Simulation summary

SnCdSi2O7 (space group C2, #5), (001) in-plane biaxial strain of +1.5% by PBE → mean electron mass 0.35 m_e